Calculated properties

Calculations on Be4Ga2Ge3SiN10 (P2_1, no. 4) with r2SCANh yield an enthalpy of formation of -0.86 eV atom⁻¹.

With r2SCAN+rVV10, we obtain for CuPdTe3 (P-3m1) an enthalpy of formation of -0.22 eV atom⁻¹.